Simulation summary

formula	space group	experiment	functional	remark	enthalpy of formation [eV/atom]
Zr4GeP7	Pm	-	PBEsol	-	-1.05
monoclinic TiSn3S4Se4	C2/m	-	r2SCAN	-	-0.64
orthorhombic ScCdInO4	Imma	-	PBE	-	-2.13
In6AlPAs6	Cm	-	vdW-DF-cx	doubtful: it includes the strain energy of another functional's geometry	-0.24
rhombohedral Ti4CrFe2Ir	R3m	-	PBEsol	doubtful: it includes the strain energy of another functional's geometry	-0.49
BiMn2SbO6	R3	-	RPBE	doubtful: it includes the strain energy of another functional's geometry	-1.28
orthorhombic Hf2CoPt3Si4	C222	-	PBE	-	-0.74
orthorhombic In3AlP3Sb	Amm2	-	LDA	-	-0.05
epsilon-cobalt monosilicide	-	formation enthalpy = -95.9 kJ/mol, or -0.497 eV/atom (298 K)	PBE	-	-0.61
trigonal Ga3AlN3Sb	P3m1	-	TPSS	doubtful: it includes the strain energy of another functional's geometry	-0.44
AuMnSb	I-4m2	-	SevenNet-0 (machine-learned potential)	doubtful	-0.01
NiIr	Imma	-	MACE-MPA-0 (machine-learned potential)	-	0.06